Computed values

Task: estimate the r²SCAN result for an Ag dopant on a Cd site in NiCdF6 [R-3, No. 148] (1 out of 4).
Answer: total magnetization of the cell 1.001 μ_B and maximum local spin moment 0.628 μ_B

Q: What does PBEsol give for a N dopant on an O site (site 1 of 3) in SiO2 [Pnnm, No. 58] (N doping level: 3.12%)?
A: The total magnetization of the cell is 1 μ_B and the maximum local spin moment is 0.565 μ_B.

Q: What does r²SCAN give for a Sb dopant on a Se site (site 5 of 6) in Rb2ZnP2Se6 [P-1, No. 2] (1 out of 24)?
A: The total magnetization of the cell is 1 μ_B and the maximum local spin moment is 0.308 μ_B.

Task: estimate the r²SCAN result for In substituting for Ca in CaMnF5 [C2/c] (1 in 4) (remark: not the ground state).
Answer: total magnetization of the cell 17 μ_B and maximum local spin moment 3.720 μ_B

Task: estimate the r²SCAN result for V substituting for Pb (site 1 of 2) in Pb3O4 [Pbam] (1 in 12) (remark: doubtful).
Answer: total magnetization of the cell 0.500 μ_B and maximum local spin moment 0.268 μ_B

Q: What does r²SCAN give for a neutral S vacancy (next to 6 Sr) in ordered Ba0.25Sr0.75S [P4/mmm, No. 123] (32-site supercell)?
A: The total magnetization of the cell is 0.000 μ_B and the maximum local spin moment is 0.000 μ_B.

Q: What does r²SCAN give for a Ga dopant on a Mn site in K6MnTe4 [P63mc, No. 186] (1 out of 4) (remark: doubtful: the moment doesn't fit the electron count, so bands are partly filled on this k-mesh)?
A: The total magnetization of the cell is 15.5 μ_B and the maximum local spin moment is 4.523 μ_B.

Q: What does r2SCAN+rVV10 give for a neutral O vacancy (3-fold site) in CuTi2O5 [C2/c, No. 15] (32-site supercell) (remark: doubtful: the moment doesn't fit the electron count, so bands are partly filled on this k-mesh)?
A: The total magnetization of the cell is 0.681 μ_B and the maximum local spin moment is 0.503 μ_B.

Q: What does PBEsol give for a neutral Cu interstitial in Sr2MnSi2O7 [P-421m] (48-atom cell)?
A: The total magnetization of the cell is 19 μ_B and the maximum local spin moment is 4.039 μ_B.

Q: What does LDA give for a Si dopant on a P site (4-fold site) in Na3Ca3AlP4 [P63mc, No. 186] (1 out of 16) (remark: doubtful: the moment doesn't fit the electron count, so bands are partly filled on this k-mesh)?
A: The total magnetization of the cell is 0.898 μ_B and the maximum local spin moment is 0.492 μ_B.

Q: What does PBEsol give for neutral Al on the Sb site in ordered Ga0.5Al0.5P0.75Sb0.25 [P3m1, No. 156] (32-site supercell) (remark: doubtful)?
A: The total magnetization of the cell is 0.208 μ_B and the maximum local spin moment is 0.022 μ_B.

Task: estimate the GAM result for a neutral Cl vacancy (site 3 of 3) in RbCrCl3 [C2/c, No. 15] (40-site supercell) (remark: not the ground state).
Answer: total magnetization of the cell 33 μ_B and maximum local spin moment 4.027 μ_B

Q: What does HSE06+D3(BJ) give for Br substituting for S (site 1 of 4) in ZrTeS4 [Pmn21] (1 in 16) (remark: doubtful)?
A: The total magnetization of the cell is 0.500 μ_B and the maximum local spin moment is 0.165 μ_B.

Q: What does vdW-DF-C09 give for Sb substituting for Se (site 2 of 5) in Cd4Zn2Se5Te [P3m1] (1 in 15) (remark: doubtful)?
A: The total magnetization of the cell is 0.224 μ_B and the maximum local spin moment is 0.088 μ_B.

Task: estimate the r²SCAN result for a neutral Sc vacancy in scheelite-type ScVO4 [I41/a] (24-atom cell).
Answer: total magnetization of the cell 3 μ_B and maximum local spin moment 0.468 μ_B

Task: estimate the LDA result for a P dopant on an O site in LiNbO3-type ZnGeO3 (1 out of 24).
Answer: total magnetization of the cell 1 μ_B and maximum local spin moment 0.677 μ_B